Simulation summary

We ran HSE06 on rhombohedral MnCr₂GeS₆ in R3, rhombohedral and found that its theoretical HOMO-LUMO gap is 1.043 eV and its largest on-site spin moment is 4.455 μ_B.
We ran HSEsol on SnGeBi4Te8 in P2/m and found that its theoretical energy band gap is 0.79 eV.